Task: estimate the PET-OMat-S (machine-learned potential) result for CaMg₅Ag₂ in No. 71.
Answer: lowest optical phonon frequency at Γ (imaginary shown as negative) 73.40 cm⁻¹

Task: estimate the HSE06 result for a (101̄0) slab of Y₃PdZn₃Si₂ in No. 189 (17.6 Å thick film).
Answer: theoretical energy gap 0.0 eV

Q: What does PBEsol give for the (001) surface of Sc3PdGe3 in C2/m (12.3 Å film)?
A: The E_surf is 1.5 J/m^2.

Task: estimate the r²SCAN result for BaMg₉Al₃ in No. 2.
Answer: a-axis lattice constant 5.822 Å, lattice constant b 7.716 Å and lattice constant c 7.766 Å